Formula	Space group	Method	Result
PbHfF6	Cmme, orthorhombic	r2SCAN+rVV10	crystal density 7.57 g/cc; formation energy ΔE_cp relative to the most competing phases -5 meV per atom; E_coh per atom 5.47 eV per atom
Cs2NaMoF6	Fm-3m, cubic	r2SCANh	calculated minimum direct band gap 4.30 eV; crystal density 4.83 g/cc